Computed values

Within r2SCAN, Pt5NiSc6 in Cmmm is found to have a ρλ figure of merit along the worst transport axis of 9.13 ×10⁻¹⁶ Ω m². Within r2SCAN, ordered Sr0.5Ca0.5Pd5 in Pmmm is found to have a ρλ figure of merit along the worst transport axis of 13.8 ×10⁻¹⁶ Ω m². Within r2SCAN, ZnPdSc2 in P4/mmm is found to have a ρλ figure of merit along the worst transport axis of 11.3 ×10⁻¹⁶ Ω m². ZnAu2La6 in Immm was studied in r2SCAN, where its ρλ figure of merit along the worst transport axis equals 31.3 ×10⁻¹⁶ Ω m². Within r2SCAN, V6MoRh5 in P2/m is found to have a ρλ figure of merit along the worst transport axis of 30.8 ×10⁻¹⁶ Ω m². Within r2SCAN, Sr3Ce2PaN6 in C2/m is found to have a ρλ figure of merit along the worst transport axis of 105 ×10⁻¹⁶ Ω m² and a spin polarization P of the electric current of 96 %. Within r2SCAN, In5Zn2Ti4 in P2/m is found to have a ρλ figure of merit along the worst transport axis of 66.3 ×10⁻¹⁶ Ω m². SmRhSn in P-62m was studied in r2SCAN, where its ρλ figure of merit along the worst transport axis equals 24.4 ×10⁻¹⁶ Ω m². Zn3AgZr4 in P4/mmm was studied in r2SCAN, where its ρλ figure of merit along the worst transport axis equals 17.5 ×10⁻¹⁶ Ω m². Zr2HfY3N6 in C2/m was studied in r2SCAN, where its ρλ figure of merit along the worst transport axis equals 13.3 ×10⁻¹⁶ Ω m². Within r2SCAN, ordered Mg0.9375Zn0.0625 in P-6m2 is found to have a ρλ figure of merit along the worst transport axis of 13.1 ×10⁻¹⁶ Ω m². Within r2SCAN, Ir5MgLa2B2 in P4/mbm is found to have a ρλ figure of merit along the worst transport axis of 24.4 ×10⁻¹⁶ Ω m². NiFeSrAs2 in I-4m2 was studied in r2SCAN, where its ρλ figure of merit along the worst transport axis equals 67.6 ×10⁻¹⁶ Ω m². Within r2SCAN, MgHfAu6 in C2/m is found to have a ρλ figure of merit along the worst transport axis of 23.3 ×10⁻¹⁶ Ω m². Within r2SCAN, Ru2FeMn in Imm2 is found to have a ρλ figure of merit along the worst transport axis of 18.4 ×10⁻¹⁶ Ω m². KAg2MnCl6 in P1 was studied in r2SCAN+U+rVV10, where its ρλ figure of merit along the worst transport axis equals 225 ×10⁻¹⁶ Ω m² and its spin polarization P of the electric current equals 96 %.